Simulation summary

## Ti(N(CH<sub>3</sub>)<sub>2</sub>)4 + SiH<sub>2</sub>Cl<sub>2</sub> → Ti(N(CH<sub>3</sub>)<sub>2</sub>)3(SiHCl<sub>2</sub>) + HN(CH<sub>3</sub>)<sub>2</sub> (silylation, gas phase)
ωB97X-D3(BJ) results
singlet TS entropy with respect to the isolated reactants (step 2 of 2, 298 K, 1 bar): -192.9 J/(mol K)
ΔZPE‡ relative to separated reactants (singlet path, step 2 of 2): 18.7 kJ mol⁻¹